{"compound": "pristine Mo(110)", "system": "surface Mo atom (bonded to 10 Mo, and to O of the adsorbate; 0.1 Å above the adsorbate-free surface's top heavy atom; one of 2 alike) beside the adsorbed product of the step OMe* → H2C=O* + H* (earlier: OMe is adsorbed alone), areal coverage of 0.89 per square nanometer", "method": "r2SCAN+rVV10", "remark": "the product may have lower forms", "shortest bond length Mo-Mo [Å]": 2.67, "longest bond length Mo-Mo [Å]": 3.19, "bond length Mo-O (to the adsorbate) [Å]": 2.20}